First-principles data

When MoRu4Al3 (space group I4/mmm, no. 139) is calculated with HSE, the density of states within about 0.4 eV of the Fermi level is 0.274 states/eV per atom.
When an arsenic-on-phosphorus substitution (site 4 of 4) in In2GaP3 (space group Pmm2, no. 25) (1 in 12) is calculated with MACE-MPA-0 (machine-learned potential), the substitution energy is 0.04 eV.
We ran PET-OMat-S (machine-learned potential) on Ni substituting for Al in TiMo2Al (space group F-43m) (1 in 16) and found that its substitution energy is 0.22 eV.
When a neutral vanadium vacancy in UV2O6 (space group P-31m, no. 162) (27-atom cell) is calculated with r²SCAN (remark: doubtful), the density of states within about 0.4 eV of the Fermi level is 0.512 states/eV per atom and the spin polarisation near the Fermi level is 96.43 %.